Calculated properties

DFT-r2SCAN run on monoclinic Sn2Be2As3P (No. 5) finished: electronic dielectric permittivity εel (r2SCAN meta-GGA) = 11.05
DFT-r2SCAN run on Zn5Te4Se (P3m1) finished: electronic dielectric permittivity εel (r2SCAN meta-GGA) = 7.46
DFT-r2SCAN run on orthorhombic lanthanum zinc oxide (La2Zn2O5) (No. 62) finished: electronic dielectric permittivity εel (r2SCAN meta-GGA) = 4.45
DFT-r2SCAN run on tetragonal zinc beryllium telluride (ZnBeTe2) (No. 115) finished: electronic dielectric permittivity εel (r2SCAN meta-GGA) = 7.36
DFT-r2SCAN run on orthorhombic rubidium selenide (Rb2Se5) (No. 19) finished: electronic dielectric permittivity εel (r2SCAN meta-GGA) = 5.85
DFT-r2SCAN run on BiScS3 (R3c) finished: electronic dielectric permittivity εel (r2SCAN meta-GGA) = 9.37
DFT-r2SCAN run on orthorhombic rubidium copper tantalum selenide (RbCu2TaSe4) (No. 40) finished: electronic dielectric permittivity εel (r2SCAN meta-GGA) = 5.45
DFT-r2SCAN run on sillenite-type TiBi12O20 finished: electronic dielectric permittivity εel (r2SCAN meta-GGA) = 5.80
DFT-r2SCAN run on CuInCl4 (P-42c) finished: electronic dielectric permittivity εel (r2SCAN meta-GGA) = 3.53
DFT-r2SCAN run on orthorhombic titanium disulfide (No. 62) finished: electronic dielectric permittivity εel (r2SCAN meta-GGA) = 20.01; vs measured: TiS2 (P-3m1): electronic permittivity 13.7 (in the basal plane, infrared reflectivity)
DFT-r2SCAN run on triclinic calcium bismuth oxide (Ca2Bi10O17) (No. 1) finished: electronic dielectric permittivity εel (r2SCAN meta-GGA) = 5.40
DFT-r2SCAN run on monoclinic Y2CaSe2S2 (No. 10) finished: electronic dielectric permittivity εel (r2SCAN meta-GGA) = 5.46
DFT-r2SCAN run on rhombohedral Ca4Te3S (No. 160) finished: electronic dielectric permittivity εel (r2SCAN meta-GGA) = 3.90
DFT-r2SCAN run on monoclinic magnesium beryllium telluride (MgBe2Te3) (No. 9) finished: electronic dielectric permittivity εel (r2SCAN meta-GGA) = 6.28
DFT-r2SCAN run on hexagonal barium gallium nitride (Ba3GaN3) (No. 176) finished: electronic dielectric permittivity εel (r2SCAN meta-GGA) = 6.81
DFT-r2SCAN run on rhombohedral gallium telluride (Ga7Te10) (No. 155) finished: electronic dielectric permittivity εel (r2SCAN meta-GGA) = 9.02